Calculated properties

With DFT (r2SCAN), we obtain for a (001) slab of CoAl [No. 198] (9.1 Å thick film) (remark: doubtful: it includes the strain energy of another functional's geometry) a surface energy of 2.07 J/m².

With DFT-PBEsol, we obtain for a neutral O vacancy (site 4 of 4) in Ag3MnP2O8 [P-1] (42-atom cell, from the pure elements) a formation energy of 3.51 eV.

With DFT-PBEsol, we obtain for Ga4AlAs4Sb [R3m] a volume of 23.9 Å³ per atom.

With DFT-PBEsol, we obtain for a S-for-O substitution (next to 2 Ta) in Ba3Ta2TiO9 [No. 164] (1 of 27 replaced) a density of states within about 0.4 eV of the Fermi level of 0.240 states/eV per atom.

Calculations on Pt2GeSn [No. 59] with DFT-PBEsol yield an elastic Debye temperature of 245.8 K.

With PET-OMAD-S (machine-learned potential), we obtain for a Sb-for-Se substitution (next to 1 Mo and 2 Ti) in TiMo3Se3Te5 [No. 1] (1 of 6 replaced) (remark: doubtful: it includes the strain energy of another functional's geometry) a substitution energy of 1.76 eV.

Calculations on Cl substituting for B in TaAlB [C2/c] (1 in 10) with MACE-MPA-0 (machine-learned potential) yield a substitution energy of 5.30 eV.

With DFT (r2SCAN), we obtain for the (100) surface of GdMn2Si2 [I4/mmm] (7.7 Å film) (remark: doubtful) a work function of 4.19 eV.